First-principles data

1. Rb5AuO2S (space group P4/mmm): r2SCAN+rVV10 hole mass (in the ab plane) 2.0 m_e, hole mass (along c) 11 m_e
2. LiPmGeO4 (space group Pbcn): DFT (r2SCAN) hole mass (along a) 2.4 m_e, hole mass (along c) 2.6 m_e, hole mass (along b) 27 m_e